{"formula": "thermally activated ALD of Ir on the (111) face of iridium by dosing (EtCp)Ir(1,3-CHD) and then H2O", "case": "doses: 10 Pa for 2 s then 100 Pa for 10 s, with 5 s purges, chd: 1,3-cyclohexadiene", "xc": "a mean-field microkinetic model on optB88-vdW//rev-vdW-DF2 (worse than guessing on published processes)", "remark": "this model missed its lab check; the model has no sink for the precursor's carbon, so any that stays limits growth; no growth of Ir, with solid C favoured; that may be false, as this functional puts deposition too far uphill", "net Ir growth per cycle (200 °C) [atoms/nm²]": 0.00}